First-principles data

We ran r2SCAN on KCa2(HPO4)(H2PO4)3·2H2O (P1) and found that its 2p-projected electron count per O site in the occupied bands is 5.1 and its O 2p-band center vs. VBM (occupied states) is -2.78 eV. We ran r2SCAN on intermetallic CaIr4In2Sn4 (I-42m) and found that its atomic volume is 21.5 Å³ per atom. When intermetallic Mn2CuAl3 (P4/mmm) is calculated with r2SCAN, the Mn 3d projected DOS at the Fermi level (states/eV per Mn atom) is 0.62, the Cu 3d projected DOS at the Fermi level (states/eV per Cu atom) is 0.046 and the Al 3p projected DOS at the Fermi level (states/eV per Al atom) is 0.18. When MgH2Se2O8 (P21/c) is calculated with r2SCAN, the H NQCC (absolute value) is 0.200 MHz, the highest-frequency H NQR line is 0.160 MHz, the Se-site V_zz is 7.88 ×10²¹ V/m² and the quadrupole asymmetry parameter for selenium is 0.33. We ran r2SCAN on intermetallic CaCu4In8 (I4/mmm) and found that its Cu NQCC (absolute value) is 6.77 MHz and its highest-frequency Cu NQR line is 3.44 MHz. We ran r2SCAN+rVV10 on PaHIBr (R3m) and found that its average QTAIM atomic volume of Pa is 21.0 Å3, its average QTAIM atomic volume of H is 7.0 Å3, its average QTAIM atomic volume of I is 39.4 Å3 and its average QTAIM atomic volume of Br is 33.7 Å3. When intermetallic TiCuZn6 (P4/mmm) is calculated with r2SCAN, the shear modulus of elasticity is 52.6 GPa, the E is 136 GPa, the negative ratio of transverse to axial strain is 0.30, the volumetric mass density is 7.53 g/cm^3, the bulk modulus is 111 GPa and the A^U is 0.91. When Fe2Ni2Pd3 (C2/m) is calculated with r2SCAN, the Fe-site V_zz is -1.06 ×10²¹ V/m², the quadrupole asymmetry parameter for iron is 0.48, the Ni-site V_zz is -2.45 ×10²¹ V/m², the quadrupole asymmetry parameter for nickel is 0.23, the Ni NQCC (absolute value) is 9.58 MHz and the highest-frequency Ni NQR line is 4.83 MHz. We ran r2SCAN on Ag2CdGeS4 (Pmn2_1) and found that its average Bader charge of Ag is 0.44 e, its average Bader charge of Cd is 0.96 e, its average Bader charge of Ge is 1.43 e and its average Bader charge of S is -0.82 e. We ran r2SCAN on Y10In3Sn3 (P-62m) (remark: metallic, and in good metals electrons carry most of the heat) and found that its K/μ is 1.38, its longitudinal sound velocity is 4.60 km s⁻¹, its S-wave velocity V_S is 2.80 km s⁻¹, its average speed of sound is 3.09 km s⁻¹, its Debye temperature (Θ_D) is 299 K and its glass limit of κ_lat is 0.60 W m⁻¹ K⁻¹. We ran r2SCAN on USb2O6 (C2/m) and found that its r²SCAN energy gap without spin-orbit interaction is 1.42 eV. We ran r2SCAN on intermetallic SrZr2Pt2 (I4/mmm) and found that its worst-axis resistivity scaling figure of merit ρ_0 × λ is 20.7 ×10⁻¹⁶ Ω m². We ran r2SCAN+rVV10 shifted to the HSE06 gap on C7H5NO5Pb (P2_1/c) and found that its direct-transition absorption onset at α = 1 × 10⁴ cm⁻¹ is 3.92 eV, its computed offset of the absorption onset above the band gap is 0.23 eV, its direct-transition absorption onset at α = 10 × 10⁴ cm⁻¹ is 4.10 eV, its absorption coefficient at 589 nm from direct transitions is 0.00 per μm and its ideal solar cell efficiency η (thickness L = 0.5 μm, direct absorption) is 0.1 %. We ran r2SCAN+U on PbCrAsO6 (P312) and found that its energy separation to the next valence band of the same spin is 1.12 eV. When the potassium thallium selenide KTlSe (P2_1/m) is calculated with r2SCAN+rVV10, the Se 4p-band center vs. VBM (occupied states) is -1.50 eV. When Sn(OH)Cl3·3H2O (P2_1/c) is calculated with r2SCAN+rVV10, the formation energy relative to the convex hull is 4 meV per atom, the cohesive energy per atom is 3.53 eV atom⁻¹, the volumetric mass density is 2.66 g/cm^3 and the heat of formation with spin-orbit effects included is -1.183 eV atom⁻¹.